Calculated properties

r²SCAN predicts that Y5Ta2O12 (C2/m) has an elastic constant (C11) of 286 GPa, an elastic constant (C12) of 101 GPa, an elastic constant (C13) of 120 GPa, an elastic constant (C22) of 299 GPa, an elastic constant (C23) of 97.6 GPa and an elastic constant (C33) of 260 GPa.